First-principles data

Task: estimate the HSE result for oxygen-site nitrogen in ordered PbZr0.5Ti0.5O3 [R3m, #160] (at the 9b position surrounded by 1 Zr, 1 Ti and 1 Pb atoms at 2.19 Å on average, taking μ from the elemental phases) (remark: not checked against measurements).
Answer: defect formation energy of the +4 charge state for EF at the valence band edge -0.50 eV

Q: What does HSE give for a cobalt interstitial in cubic scandium(III) oxide (μi = μi(pure element) for every species) (remark: a lower state may be missing; a hybrid suits this metal reservoir poorly; not checked against measurements)?
A: The defect formation energy of the -2 charge state for EF at the valence band edge is 15.32 eV.

Task: estimate the r2SCAN+rVV10 with HSE06 band edges result for B on Ge's site in Ge4SeS3 [P-1] (an ordered alloy, on the 2i site with 2 S + 1 Se neighbours at a mean 2.47 Å, in the growth that favours it most, with chemical potentials relative to the elements of -0.38 eV for B and 0 eV for Ge) (remark: a lower state may be missing; not checked against measurements).
Answer: defect formation energy of the +1 charge state for EF at the valence band edge 0.65 eV, defect formation energy of the -1 charge state for EF at the valence band edge 2.77 eV and E_form (EF at midgap) 1.46 eV

Q: What does r2SCAN with HSE06 band edges give for interstitial As in Zn4SeS3 [P-43m] (an ordered alloy, in the growth that favours it most, with chemical potentials relative to the elements of 0 eV for As) (remark: a lower state may be missing; not checked against measurements)?
A: The defect formation energy of the +2 charge state for EF at the valence band edge is 1.85 eV, the defect formation energy of the +1 charge state for EF at the valence band edge is 2.42 eV, the defect formation energy of the 0 charge state for EF at the valence band edge is 3.72 eV, the defect formation energy of the -1 charge state for EF at the valence band edge is 5.86 eV and the E_form (EF at midgap) is 3.72 eV.

Task: estimate the r2SCAN with HSE06 band edges result for a silver interstitial in zircon-type hafnium orthosilicate (under the most favourable growth conditions for the dopant, Δμ_Ag = 0 eV relative to the elemental phase) (remark: a lower state may be missing; not checked against measurements).
Answer: defect formation energy of the +2 charge state for EF at the valence band edge 0.52 eV, defect formation energy of the +1 charge state for EF at the valence band edge 1.96 eV, defect formation energy of the 0 charge state for EF at the valence band edge 7.57 eV, defect formation energy of the -1 charge state for EF at the valence band edge 12.59 eV and E_form (EF at midgap) 5.58 eV

Task: estimate the r2SCAN+rVV10 with HSE06 band edges result for cadmium-site gadolinium in ordered Mg0.75Cd0.25Te [P-43m, #215] (ordered alloy, under the most favorable growth conditions for the defect, Δμ_Gd = -2.64 eV and Δμ_Cd = 0 eV relative to the elemental phases) (remark: the guest's 4f shell is frozen; not checked against measurements).
Answer: defect formation energy of the +1 charge state for EF at the valence band edge -0.36 eV, defect formation energy of the -1 charge state for EF at the valence band edge 5.33 eV and E_form (EF at midgap) 1.01 eV

Task: estimate the r2SCAN+rVV10 with HSE06 band edges + a hydrogenic model with r2SCAN's band mass result for gallium-site beryllium in gallium(III) antimonide (dopant-favourable growth limit, (Δμ_Be, Δμ_Ga) = (0, -0.42) eV with respect to the elements) (remark: an unsure finite-size correction; not checked against measurements).
Answer: defect formation energy of the 0 charge state for EF at the valence band edge 0.38 eV

Q: What does r2SCAN with HSE06 band edges give for germanium-site vanadium in α-quartz germanium oxide (dopant-favourable growth limit, (Δμ_V, Δμ_Ge) = (-2.97, 0) eV with respect to the elements) (remark: not checked against measurements)?
A: The defect formation energy of the +1 charge state for EF at the valence band edge is -2.67 eV, the defect formation energy of the 0 charge state for EF at the valence band edge is 1.00 eV, the defect formation energy of the -1 charge state for EF at the valence band edge is 6.14 eV and the E_form (EF at midgap) is 0.08 eV.

Task: estimate the r2SCAN with HSE06 band edges + a hydrogenic model with r2SCAN's band mass result for magnesium-site gadolinium in ordered Mg0.25Zn0.75Se [P-43m, #215] (ordered alloy, μ(Gd) = 0 eV, μ(Mg) = 0 eV, with μ = 0 for each pure element) (remark: the guest's 4f shell is frozen; not checked against measurements).
Answer: defect formation energy of the 0 charge state for EF at the valence band edge 0.51 eV

Task: estimate the r2SCAN with HSE06 band edges result for nitrogen-site selenium in anosovite-type tritantalum pentanitride (8f Wyckoff site, 3 Ta neighbours at a mean 2.01 Å, Δμ_Se = -0.68 eV, Δμ_N = -1.02 eV) (remark: an unsure finite-size correction; not checked against measurements).
Answer: defect formation energy of the +5 charge state for EF at the valence band edge -2.77 eV

Task: estimate the r2SCAN with HSE06 band edges + a hydrogenic model with r2SCAN's band mass result for antimony-site carbon in ordered AlSb0.125As0.875 [F-43m, #216] (ordered alloy, under the most favorable growth conditions for the defect, Δμ_C = 0 eV and Δμ_Sb = -0.16 eV relative to the elemental phases) (remark: not checked against measurements).
Answer: defect formation energy of the 0 charge state for EF at the valence band edge 1.35 eV

Task: estimate the r2SCAN with HSE06 band edges result for aluminum-site chromium in luzonite-type Ga0.75Al0.25As (ordered alloy, under the most favorable growth conditions for the defect, Δμ_Cr = -0.75 eV and Δμ_Al = -1.21 eV relative to the elemental phases) (remark: not checked against measurements).
Answer: defect formation energy of the +1 charge state for EF at the valence band edge 0.99 eV, defect formation energy of the 0 charge state for EF at the valence band edge 1.41 eV, defect formation energy of the -1 charge state for EF at the valence band edge 2.37 eV, defect formation energy of the -2 charge state for EF at the valence band edge 3.95 eV and E_form (EF at midgap) 1.41 eV

Task: estimate the r2SCAN with HSE06 band edges result for titanium-site ruthenium in rhombohedral barium titanium oxide (dopant-favourable growth limit, (Δμ_Ru, Δμ_Ti) = (-1.97, -8.74) eV with respect to the elements) (remark: not checked against measurements).
Answer: defect formation energy of the +4 charge state for EF at the valence band edge -4.18 eV, defect formation energy of the +3 charge state for EF at the valence band edge -3.71 eV, defect formation energy of the +2 charge state for EF at the valence band edge -3.01 eV, defect formation energy of the +1 charge state for EF at the valence band edge -2.10 eV, defect formation energy of the 0 charge state for EF at the valence band edge 0.10 eV and defect formation energy of the -1 charge state for EF at the valence band edge 2.59 eV

Q: What does r2SCAN with HSE06 band edges give for a titanium interstitial in ordered Ga0.875Al0.125As [F-43m, #216] (ordered phase of the alloy, optimal growth conditions for incorporation, Ti chemical potential -1.32 eV relative to its elemental reference) (remark: a lower state may be missing; not checked against measurements)?
A: The defect formation energy of the +3 charge state for EF at the valence band edge is 1.61 eV, the defect formation energy of the +2 charge state for EF at the valence band edge is 1.51 eV, the defect formation energy of the +1 charge state for EF at the valence band edge is 2.00 eV and the E_form (EF at midgap) is 2.74 eV.

Task: estimate the r2SCAN+rVV10 with HSE06 band edges result for interstitial Pd in rhombohedral Sb2Te3 [R-3m] (in the growth that favours it most, with chemical potentials relative to the elements of -0.87 eV for Pd) (remark: an unsure finite-size correction; a lower state may be missing; not checked against measurements).
Answer: defect formation energy of the 0 charge state for EF at the valence band edge 1.10 eV and E_form (EF at midgap) 1.10 eV

Q: What does r2SCAN+rVV10 with HSE06 band edges give for germanium-site platinum in cristobalite-like germanium(IV) selenide [I-42d, #122] (dopant-favourable growth limit, (Δμ_Pt, Δμ_Ge) = (-1.09, -0.67) eV with respect to the elements) (remark: a lower state may be missing; not checked against measurements)?
A: The defect formation energy of the +1 charge state for EF at the valence band edge is 1.93 eV and the defect formation energy of the 0 charge state for EF at the valence band edge is 2.29 eV.

Q: What does r2SCAN+rVV10 with HSE06 band edges give for germanium-site strontium in ordered GeSe0.75S0.25 [P-1, #2] (ordered alloy, Wyckoff 2i, coordinated by 1 S and 2 Se at an average distance of 2.53 Å, most favourable growth limit, chemical potentials relative to the elemental phases of -4.66 eV (Sr) and 0 eV (Ge)) (remark: not converged with the cell's size; not checked against measurements)?
A: The defect formation energy of the 0 charge state for EF at the valence band edge is 0.78 eV and the E_form (EF at midgap) is 0.78 eV.

Q: What does r2SCAN+rVV10 with HSE06 band edges give for interstitial Ta in Al2SbAs [P-4m2] (an ordered alloy, in the growth that favours it most, with chemical potentials relative to the elements of -0.44 eV for Ta) (remark: a lower state may be missing; not checked against measurements)?
A: The defect formation energy of the +2 charge state for EF at the valence band edge is 1.88 eV, the defect formation energy of the +1 charge state for EF at the valence band edge is 2.65 eV, the defect formation energy of the 0 charge state for EF at the valence band edge is 3.83 eV, the defect formation energy of the -1 charge state for EF at the valence band edge is 5.50 eV and the E_form (EF at midgap) is 3.21 eV.

Q: What does r2SCAN with HSE06 band edges give for yttrium-site zirconium in rhombohedral yttrium oxide fluoride (dopant-favourable growth limit, (Δμ_Zr, Δμ_Y) = (-0.39, -1.76) eV with respect to the elements) (remark: the defect may not keep this charge in a larger cell; an unsure finite-size correction; not checked against measurements)?
A: The defect formation energy of the -5 charge state for EF at the valence band edge is 33.59 eV.

Q: What does r2SCAN with HSE06 band edges give for magnesium-site zinc in magnesium aluminum oxide spinel (dopant-favourable growth limit, (Δμ_Zn, Δμ_Mg) = (0, -2.5) eV with respect to the elements) (remark: the defect may not keep this charge in a larger cell; not checked against measurements)?
A: The defect formation energy of the -1 charge state for EF at the valence band edge is 7.94 eV.

Q: What does r2SCAN with HSE06 band edges give for a gold interstitial in β-gallia [C2/m, #12] (under the most favourable growth conditions for the dopant, Δμ_Au = 0 eV relative to the elemental phase) (remark: a lower state may be missing; not checked against measurements)?
A: The defect formation energy of the -1 charge state for EF at the valence band edge is 10.36 eV.

Q: What does r2SCAN with HSE06 band edges give for a tungsten interstitial in zinc-blende ZnS [F-43m, #216] (under the most favourable growth conditions for the dopant, Δμ_W = 0 eV relative to the elemental phase) (remark: a lower state may be missing; not checked against measurements)?
A: The defect formation energy of the +2 charge state for EF at the valence band edge is 2.38 eV, the defect formation energy of the +1 charge state for EF at the valence band edge is 4.17 eV, the defect formation energy of the 0 charge state for EF at the valence band edge is 6.79 eV, the defect formation energy of the -1 charge state for EF at the valence band edge is 9.91 eV, the defect formation energy of the -2 charge state for EF at the valence band edge is 13.67 eV and the E_form (EF at midgap) is 5.76 eV.

Q: What does r2SCAN+rVV10 with HSE06 band edges + a polaron self-interaction correction give for aluminum-site zirconium in ordered AlSb0.75As0.25 [P-43m, #215] (ordered alloy, under the most favorable growth conditions for the defect, Δμ_Zr = -1.66 eV and Δμ_Al = -0.15 eV relative to the elemental phases) (remark: not checked against measurements)?
A: The defect formation energy of the 0 charge state for EF at the valence band edge is 2.60 eV.